Calculated properties

Crystal	Space group	Case	Method	Remark	Result	observed
KNaEuNbO5	P4/nmm	-	HSE06	-	magnetic moment 0.67 Bohr magnetons per atom	-
HfZrSbAs(11-20) surface	No. 187	film thickness 9.7 Å	r²SCAN	-	N(E) within ~0.2 eV of E_F 0.453 states/eV per atom	-
CrPt6Sb	No. 123	neutral missing Sb atom, relative to the pure elements, supercell of 32 atoms	PET-OMat-S (machine-learned potential)	-	E_f 0.89 eV	-
TaNb2(0 1 0) surface	No. 65	film thickness 20.8 Å	r²SCAN	-	E_vac − E_F 4.69 eV	-
ZrNb5N6	No. 155	neutral interstitial O, periodic cell with 48 atoms	PBEsol	-	N(E) within ~0.4 eV of E_F 0.288 states/eV per atom	-
ScAu2Si(0 0 1) surface	No. 63	film thickness 6.9 Å	HSE06	-	theoretical band gap 0.00 eV	-
Ca6Mg5Al	No. 71	-	HSE06	-	theoretical band gap 0.00 eV	-
rutile VO2	No. 136	Cd at the vanadium position, substitution level 1/8	r²SCAN	-	lattice parameter a 4.639 Å; c lattice constant 2.945 Å; average distance from the dopant site to its 6 nearest neighbors 2.193 Å; relative change in volume per atom 8.386 %	-
Nb15In	Pm-3m	neutral In-on-Nb antisite (site 3 of 4), 32-atom cell, Nb-rich	HSE06	doubtful: it includes the strain energy of another functional's geometry	E_f 0.45 eV	-
PtPdF5	No. 15	Ir at the Pt position, substitution level 1/4	HSE06	-	spin polarisation near the Fermi level -37.24 %; highest spin magnetic moment among all atomic sites 1.200 Bohr magnetons	-
YNi6Ge6	No. 162	neutral missing Ge atom (site 1 of 3), periodic cell with 39 atoms	r²SCAN	-	N(E) within ~0.4 eV of E_F 0.566 states/eV per atom	-
MgCu2SiS4	No. 31	Te at the Mg position, substitution level 1/4	PBEsol	-	theoretical largest E_g near the Fermi energy 0.807 eV; theoretical ε(lowest unoccupied) − ε(highest occupied) 0.807 eV	undoped MgCu2SiS4 (orthorhombic, Pmn21): band gap 3.2 eV
Pb4O2SBr2(0 1 0) surface	No. 12	film thickness 4.1 Å	PBEsol	-	ionisation energy 5.06 eV	-
SrCaGa4	F-43m	neutral Sr-on-Ca antisite, 48-atom cell	PBEsol+D3(BJ)	doubtful	N(E) within ~0.4 eV of E_F 0.544 states/eV per atom	-
6R-TaS2	-	As at the Ta position (site 2 of 2), substitution level 1/8	rev-vdW-DF2	-	energy of substitution 4.36 eV	-
SrCaSn(1 1 0) surface	No. 216	film thickness 13.6 Å	HSE06	-	theoretical band gap 0.68 eV	-
TiPt2Se3Te3	P3m1	I substituting for Te (site 1 of 3), 1 in 12	r2SCAN+D3(BJ)	-	energy of substitution 0.30 eV	-
TiVO4	-	(110) film, about 14 Å thick ({112} on the underlying tetragonal axes)	HSE06	-	magnetic moment 0.17 Bohr magnetons per atom	-
Sc5Sb4Se	Immm	neutral Se-on-Sb antisite (site 1 of 2), 30-atom cell	r²SCAN	-	average outward displacement of the defect's nearest neighbors -0.055 Å; largest displacement of a host atom 0.068 Å	-
Ta4AlSi	I422	(100) surface, 12.4 Å film	HSE06	-	N(E) within ~0.2 eV of E_F 0.510 states/eV per atom	-
InAl2P2Sb(11-20) surface	No. 156	film thickness 8.1 Å	HSE06	-	theoretical E_g^dir 1.678 eV	-
SrAgTeF	No. 129	-	GW (G0W0 from r2SCAN)	-	theoretical E_g^dir 2.451 eV	-
BaAl2Si2	I4/mmm	(101) surface, 4.0 Å film	LDA	doubtful: it includes the strain energy of another functional's geometry	γ_surf 1.12 J/m²	-
TaNbV2N4	P-6m2	Ru substituting for Ta, 1 in 4	PBEsol+DMFT	-	maximum PM-phase persistent d-shell moment 0.772 Bohr magnetons; largest instantaneous d-electron local moment 1.711 Bohr magnetons	-
ScTiNi4Al2	No. 123	Si at the Al position (14-fold site), substitution level 1/8	r²SCAN	-	lattice parameter a 4.176 Å; c lattice constant 5.933 Å; average distance from the dopant site to its 14 nearest neighbors 2.739 Å; relative change in volume per atom -0.760 %	-
La3In2Ga2(0 1 0) surface	No. 12	film thickness 10.4 Å	BLYP	doubtful: it includes the strain energy of another functional's geometry	γ_surf 0.69 J/m²	-
MgCd3SeTe3	No. 160	neutral Cd self-interstitial, relative to the pure elements, supercell of 32 atoms	HSE06	doubtful: it includes the strain energy of another functional's geometry	E_f 2.33 eV	-
Hg3STe2	No. 8	neutral Te on the Hg site (next to 2 S and 2 Te), periodic cell with 36 atoms	rSCAN	-	theoretical ε(lowest unoccupied) − ε(highest occupied) 0.000 eV	-
YIrSn(0 0 1) surface	No. 62	film thickness 4.0 Å	PBEsol	-	E_vac − E_F 3.16 eV	-
HfTaIr6	No. 225	-	PBEsol	-	N(E) within ~0.4 eV of E_F 0.537 states/eV per atom; shear modulus (VRH average) 201.3 GPa; E_Hill 503.3 GPa; highest Gamma-point phonon wavenumber of the calculated cell 216.8 1/cm; alloy formation enthalpy from the Pm-3m parent compounds TaIr3 and HfIr3 -11.52 meV per atom; Poisson's ratio (Hill) 0.250	-
Cs2TiClBr5(1 0 0) surface	No. 107	film thickness 14.9 Å	LDA	-	CBM depth below vacuum 5.10 eV	-
dittmarite-type KH2NiPO5	-	-	PBEsol	-	orientationally averaged effective hole mass (harmonic average) 2.187 m0; highest spin magnetic moment among all atomic sites 1.597 Bohr magnetons	-